{"formula": "a-InGaZnO4 at a low density of 5.24 g/cm³", "case": "Zn atom (bonded to 4 O; 3.58 Å from the defect) at an O vacancy holding one H (charge +1; as H on metal; the missing O was bonded to 1 In, 1 Ga and 1 Zn; nearest metals Ga at 1.5 Å, Zn at 2.4 Å, In at 3.3 Å, Zn at 3.4 Å and Zn at 3.4 Å)", "xc": "r²SCAN", "remark": "not checked against measurements; a learned potential made the glass; without the cell's charged background, about 0.2 eV higher per unit of positive charge; with the core hole its sign may differ", "initial-state contribution to the Zn 1s binding energy shift from the average over Zn atoms in the defect-free film [eV]": 0.14, "Zn 1s binding energy shift in the initial-state approximation, relative to the same atom without the defect [eV]": -0.10}